Calculated properties

[r2SCAN] CuRuO3F (P-1): electron density-of-states effective mass = 1.9 mₑ, effective density of states at the conduction band edge at 300 K = 6.7e+19 cm^-3, energy difference from the first conduction band to the next with the same spin = 0.22 eV, hole effective mass = 3.3 mₑ, valence-band density-of-states effective mass = 6.3 mₑ, valence-band effective DOS at 300 K = 4e+20 cm^-3
[r2SCAN+U] orthorhombic Gd2CrSbO7 (Imma, #74): electron density-of-states effective mass = 0.43 mₑ, effective density of states at the conduction band edge at 300 K = 7.1e+18 cm^-3, energy difference from the first conduction band to the next with the same spin = 0.54 eV, ΔE from CBM to opposite-spin CBM = 0.11 eV, hole effective mass = 1.8 mₑ, valence-band density-of-states effective mass = 1.1 mₑ
[r2SCAN] HfV4S8 (P63/mmc): electron density-of-states effective mass = 6.1 mₑ, effective density of states at the conduction band edge at 300 K = 3.8e+20 cm^-3, energy difference from the first conduction band to the next with the same spin = 0.00 eV, hole effective mass = 2.4 mₑ, valence-band density-of-states effective mass = 2.4 mₑ, valence-band effective DOS at 300 K = 9.4e+19 cm^-3
[r2SCAN+rVV10] rhombohedral Na2YInBr6 (R3, #146): electron density-of-states effective mass = 8.0 mₑ, effective density of states at the conduction band edge at 300 K = 5.7e+20 cm^-3, splitting between the lowest and second-lowest conduction bands = 0.02 eV, hole effective mass = 3.5 mₑ, valence-band density-of-states effective mass = 3.8 mₑ, valence-band effective DOS at 300 K = 1.8e+20 cm^-3
[r2SCAN+rVV10] RbNaMg2Sb2 (P4mm): electron density-of-states effective mass = 0.22 mₑ, effective density of states at the conduction band edge at 300 K = 2.6e+18 cm^-3, splitting between the lowest and second-lowest conduction bands = 0.46 eV, hole effective mass = 0.59 mₑ, valence-band density-of-states effective mass = 3.7 mₑ, valence-band effective DOS at 300 K = 1.8e+20 cm^-3
[r2SCAN+U+rVV10] monoclinic (VO)2F4·3H2O (C2/c, #15): electron density-of-states effective mass = 23 mₑ, effective density of states at the conduction band edge at 300 K = 2.8e+21 cm^-3, energy difference from the first conduction band to the next with the same spin = 0.03 eV, valence-band density-of-states effective mass = 33 mₑ, valence-band effective DOS at 300 K = 4.7e+21 cm^-3, E(VB) − E(VB−1) in the spin channel of the valence-band maximum = 0.02 eV
[r2SCAN+rVV10] C9H14Cl3HgN (Ama2): electron density-of-states effective mass = 1.6 mₑ, effective density of states at the conduction band edge at 300 K = 5.2e+19 cm^-3, splitting between the lowest and second-lowest conduction bands = 0.30 eV, hole effective mass = 2.9 mₑ, valence-band density-of-states effective mass = 3.9 mₑ, valence-band effective DOS at 300 K = 2e+20 cm^-3
[r2SCAN+U] rhombohedral La2CoGeO6 (R-3, #148): electron density-of-states effective mass = 12 mₑ, effective density of states at the conduction band edge at 300 K = 1.1e+21 cm^-3, energy difference from the first conduction band to the next with the same spin = 0.75 eV, hole effective mass = 3.3 mₑ, valence-band density-of-states effective mass = 5.2 mₑ, valence-band effective DOS at 300 K = 3e+20 cm^-3
[r2SCAN+rVV10] trigonal RbNaCdSe2 (P3m1, #156): electron density-of-states effective mass = 0.19 mₑ, effective density of states at the conduction band edge at 300 K = 2.1e+18 cm^-3, splitting between the lowest and second-lowest conduction bands = 2.94 eV, hole effective mass = 2.2 mₑ, valence-band density-of-states effective mass = 4.2 mₑ, valence-band effective DOS at 300 K = 2.1e+20 cm^-3
[r2SCAN+U] monoclinic Zn2CrSbO6 (P21/m, #11): electron density-of-states effective mass = 0.32 mₑ, effective density of states at the conduction band edge at 300 K = 4.5e+18 cm^-3, energy difference from the first conduction band to the next with the same spin = 1.11 eV, ΔE from CBM to opposite-spin CBM = 0.01 eV, hole effective mass = 4.7 mₑ, valence-band density-of-states effective mass = 3.5 mₑ
[r2SCAN] glaserite-type K3ScV2O8: electron density-of-states effective mass = 2.6 mₑ, effective density of states at the conduction band edge at 300 K = 1.1e+20 cm^-3, splitting between the lowest and second-lowest conduction bands = 0.00 eV, hole effective mass = 2.9 mₑ, valence-band density-of-states effective mass = 8.6 mₑ, valence-band effective DOS at 300 K = 6.3e+20 cm^-3
[r2SCAN+U] Na3TiCl6 (P21/c): electron density-of-states effective mass = 3.6 mₑ, effective density of states at the conduction band edge at 300 K = 1.7e+20 cm^-3, energy difference from the first conduction band to the next with the same spin = 0.00 eV, ΔE from CBM to opposite-spin CBM = 0.66 eV, hole effective mass = 11 mₑ, valence-band density-of-states effective mass = 8.0 mₑ